Computed values

1. Ag2InGaSe4 (I-4), neutral Se vacancy, 32-atom cell: PBEsol mean radial displacement of the defect's first coordination shell (positive outward) 0.139 angstrom, largest host-atom relaxation distance 0.877 angstrom
2. rhombohedral Hf₃Ge₃N₈ (R3), neutral nitrogen-site vacancy (next to 1 Ge and 2 Hf), 28-atom cell: PBEsol cell spin magnetic moment 1 μB, largest local spin magnetic moment μ_spin 0.251 μB